Within r²SCAN, P in Cu at 850 K is found to have a ΔG<sub>seg</sub> at grain boundaries of -0.824 eV, a solute segregation energy at the strongest trapping site of -1.05 eV and a solute relaxation volume of 1.30 Å^3.